La2MgFeO6 (space group C2/m)
functional: r2SCAN+U
effective conduction band density of states (300 K): 2.7e+21 per cm³
VB effective density of states at room temperature: 9.6e+20 per cm³